DFT results

Within HSE06, Pd_Sn (q = 0) in Pd₈AuSn₂ (space group Immm) (33-site supercell) is found to have a density of states within about 0.4 eV of the Fermi energy of 0.366 states/eV per atom.

Within AM05, Co_Mg in antifluorite Mg₂C (1 in every 32 substituted) is found to have a net spin magnetisation per cell of 3 Bohr magnetons and a largest local spin magnetic moment μ_spin of 1.912 Bohr magnetons.

Si_Ge in La₂Ni₄GeP₃ (space group P-4m2) (1 in every 4 substituted) was studied in LDA, where its density of states within about 0.4 eV of the Fermi energy equals 0.535 states/eV per atom.

Within r²SCAN+D3(BJ), Si₂OSe₃ (space group C2/m) is found to have a harmonic mean of the directional hole effective masses of 1.724 m_e.

Within WC, N_O (site 2 of 3) in Sr₂Sb₂O₇ weberite (1 in every 28 substituted) is found to have a net spin magnetisation per cell of 1 Bohr magnetons and a largest local spin magnetic moment μ_spin of 0.722 Bohr magnetons.

Within HSEsol, the (11-20) surface of MgSc2MnO6 (space group R-3) (10.5 Å film) is found to have a largest local spin magnetic moment μ_spin of 2.727 Bohr magnetons.

Within N12, V_Ca (q = 0) in CaCrF₆ (space group R-3) (32-site supercell) is found to have a net spin magnetisation per cell of 6 Bohr magnetons and a largest local spin magnetic moment μ_spin of 1.841 Bohr magnetons.

Within HSE06, the (010) face of HgZn₂SSe₂ (space group Imm2) (4.0 Å slab) is found to have a computed direct band gap of 2.461 eV.

Within r²SCAN+rVV10+SOC, Pb substituting for Na in K3NaCu2As2 (space group Pm) (1 in 4) (remark: doubtful: it includes the strain energy of another functional's geometry) is found to have a substitutional energy of 1.2 eV.

Within HSEsol, imiterite (Ag₂HgS₂) (space group P2₁/c) is found to have a computed direct band gap of 1.393 eV.

Within rVV10, Pd substituting for Ag in AgAl7 (space group Fm-3m) (1 in 4) is found to have a density of states within about 0.4 eV of the Fermi energy of 0.392 states/eV per atom.

YZnAl (space group P-62m) was studied in MACE-MPA-0 (machine-learned potential), where its incompressibility equals 72 GPa.

Within BEEF-vdW, a (100) film of WAgCu (about 11 Å thick, with Ni for the outermost Ag) is found to have a WF of 4.7 eV.

Within PBEsol, the (10-10) face of La₆GaSb₂ (space group P-62m) (14.7 Å slab) is found to have a WF of 2.9 eV.

The (101) face of Rh₂AgSn₂ (space group P4/mbm) (11.4 Å slab) was studied in r²SCAN+D3(BJ)-ATM, where its WF equals 4.4 eV.

Within WC, the (100) surface of V2AuS4 (space group Imm2) (7.8 Å film) is found to have a density of states within about 0.2 eV of the Fermi energy of 0.676 states/eV per atom.

The (010) face of K₂PdS₂ (space group Cmc2₁) (17.2 Å slab) was studied in LDA, where its computed energy gap equals 0.2 eV.

Zn_Au (5-fold site) in Sr₂Au₃Ga₄Bi (space group C222) (1 in every 9 substituted) was studied in r2SCAN, where its lattice parameter a equals 6.405 Å, its cell parameter along the b axis equals 6.411 Å, its lattice constant c equals 11.05 Å, its average bond length at the dopant site (5 nearest neighbors) equals 2.557 Å and its ΔV/V (per-atom volumes) equals -0.551 %.

Within r2SCAN, Ba3Dy2O5Cl2 (space group Fmmm) is found to have a density of states within about 0.4 eV of the Fermi energy of 0.178 states/eV per atom, a spin polarisation near the Fermi level of -100 % and a largest local spin magnetic moment μ_spin of 4.830 Bohr magnetons.

Within SCAN0, V_Ga (q = 0) (site 2 of 7) in Ga₇As₆Sb (space group Cm) (42-site supercell) is found to have a net spin magnetisation per cell of 1 Bohr magnetons and a largest local spin magnetic moment μ_spin of 0.103 Bohr magnetons.

The (001) surface of NiAuSn4 (space group P21/c) (13.2 Å film) was studied in r²SCAN+rVV10 (remark: doubtful), where its density of states within about 0.2 eV of the Fermi energy equals 0.505 states/eV per atom.

The (001) face of PuSb (space group Fm-3m) (15.3 Å slab) was studied in mTASK, where its density of states within about 0.2 eV of the Fermi energy equals 1.940 states/eV per atom, its spin polarisation near the Fermi level equals 95.70 % and its largest local spin magnetic moment μ_spin equals 5.206 Bohr magnetons.

Al_Sn (next to 6 In and 6 Sn) in In₇Sn₅ (space group Pmm2) (6.67% Al substitution) was studied in PBEsol (remark: doubtful: it relaxed to a cell whose proportions differ from the given one's by over 8%), where its density of states within about 0.4 eV of the Fermi energy equals 0.463 states/eV per atom.

Within PBEsol, the (10-10) surface of Mn3Ga (space group P63/mmc) (13.2 Å film) (remark: not the ground state; doubtful: the cells may be in different spin or electronic states, so their differences needn't come from the stated change) is found to have a magnetic moment per atom of 0.3 Bohr magnetons per atom.